TaN(100) (cubic, clean, distorted), surface Ta atom (bonded to 5 N, and to F and C of the adsorbate; 0.1 Å below the adsorbate-free surface's top heavy atom) beside reacted hexafluorobutadiene (split into C4F2 (on N and Ta) and 4 × F (on Ta)), surface coverage 0.65 nm⁻²
functional: PBEsol ΔSCF on r2SCAN+rVV10 geometries
remark: its lab check passed, but had no case like this; the thin slab distorts; the surface is metastable, as it has a lower form; the slab is probably too thin, so it may be 0.4 eV off; its calibration, in a metal, may not carry over; other products may be lower
binding energy Eb of the tantalum 4f7/2 level with respect to the Fermi energy after calibration to one experimental line: 24.73 eV

bare Ta(110) surface, surface Ta atom (bonded to 10 Ta, and to O and C of the adsorbate; level with the adsorbate-free surface's top heavy atom) beside reacted acetic acid (split into C2H3O (on Ta) and OH (on Ta)), surface coverage 0.81 nm⁻²
functional: PBEsol ΔSCF on r2SCAN+rVV10 geometries
remark: other products may be lower
binding energy Eb of the tantalum 4f7/2 level with respect to the Fermi energy after calibration to one experimental line: 22.10 eV
tantalum 4f7/2 core-electron binding energy shift (ΔCEBE) from the same level in the substrate: 0.53 eV